wurtzite BeS (P63mc), at 1.5 GPa by SCAN+rVV10 -> volume per atom 14.1 Å³ per atom
TaFePtPd (I4̄m2), biaxial ε∥ = -1%, (001) plane by HSEsol -> magnetization M 0.54 μB per atom
BaSrZrS₄ (P2₁/m), at the lattice parameters of BaSrTiS₄ by r2SCAN -> nearest-neighbor distance averaged over all atoms 2.566 Å, mean Zr-site bond distance (CN = 4) 2.375 Å
HfTiS2Se2 (C2/m) by vdW-DF-cx (remark: doubtful: it includes the strain energy of another functional's geometry) -> formation energy per atom -1.41 eV per atom